DFT results

[LDA] orthorhombic Zr2Hf4SeS (space group Amm2, No. 38) (remark: doubtful: it includes the strain energy of another functional's geometry): energy relative to the composition-weighted average of ZrHf2S and ZrHf2Se in their Cmcm forms = 2.661 meV atom⁻¹